Calculated properties

harmonic transition-state theory on RPBE//rev-vdW-DF2 run on O-transfer step from adsorbed MoOCl4 to the Mo(321) surface, MoOCl4* → MoCl4* + O* (remark: it probably has a faster way to split; only an estimate, as no saddle converged; further bonds break past the saddle) finished: log10 of the forward rate constant in s⁻¹ (200 °C) = 10.7, log10 of the forward rate constant in s⁻¹ (300 °C) = 11.0, log10 of the forward rate constant in s⁻¹ (400 °C) = 11.2, log10 of the backward rate constant in s⁻¹ (300 °C, per site at unit coverages) = 4.8, log10 of the reaction probability per collision from the gas (300 °C) = 0.0
harmonic transition-state theory on rev-vdW-DF2 run on splitting of CH3C(C)C(CC)CHCHCC* into co-products CCCHCHCCC* and CH3CC* on the (0001) face of ruthenium (remark: this method missed its lab check on barriers) finished: log10 of the forward rate constant in s⁻¹ (200 °C) = 2.4, log10 of the forward rate constant in s⁻¹ (300 °C) = 4.4, log10 of the forward rate constant in s⁻¹ (400 °C) = 5.8, log10 of the backward rate constant in s⁻¹ (300 °C, per site at unit coverages) = 2.8
harmonic transition-state theory on rev-vdW-DF2 run on reaction Rh(C2H4)2(acac)* + H* → Rh(C2H4)2* + Hacac* on Rh(211), Hacac: acetylacetone (enol), acac: acetylacetonate (remark: this method missed its lab check on barriers; only an estimate, as no saddle converged) finished: log10 of the forward rate constant in s⁻¹ (200 °C, per site at unit coverages) = 1.1, log10 of the forward rate constant in s⁻¹ (300 °C, per site at unit coverages) = 3.4, log10 of the forward rate constant in s⁻¹ (400 °C, per site at unit coverages) = 5.0
harmonic transition-state theory on RPBE//rev-vdW-DF2 run on cyclo[CH(O)CHCHCHCHCH]* + O* → cyclo[CCHCH(O)CHCHCH]* + OH* on Ir(211) finished: log10 of the forward rate constant in s⁻¹ (200 °C, per site at unit coverages) = -5.2, log10 of the forward rate constant in s⁻¹ (300 °C, per site at unit coverages) = -2.1, log10 of the forward rate constant in s⁻¹ (400 °C, per site at unit coverages) = 0.1, log10 of the backward rate constant in s⁻¹ (300 °C, per site at unit coverages) = 3.2